PBEsol gives SiGe5N8 [Pm, No. 6] a mixing energy relative to Si3N4 and Ge3N4 in the P63/m structure of 9.196 meV per atom.

PBEsol predicts that Si3Ge3N8 [Pm, No. 6] has a mixing energy relative to Si3N4 and Ge3N4 in the P63/m structure of 12.80 meV per atom.